{"formula": "InGaZnO4 in a low-density amorphous state at 5.24 g/cm³", "case": "In atom (bonded to 5 O; 3.09 Å from the defect) at interstitial H (charge -1; as a hydroxyl; nearest metals In at 2.5 Å, In at 2.7 Å, Zn at 2.8 Å, In at 2.8 Å and In at 3.1 Å)", "xc": "r2SCAN", "remark": "not checked against measurements; a learned potential made the glass; metals trap two of the electrons, and in HSE06 such forms are almost never as stable as charge +1; includes a lasting rearrangement of the glass; without the cell's charged background, about 0.2 eV higher per unit of positive charge; with the core hole its sign may differ", "initial-state contribution to the In 1s binding energy shift from the average over In atoms in the defect-free film [eV]": 0.65, "initial-state In 1s core-level binding energy shift relative to the same atom in the defect-free structure [eV]": 0.07}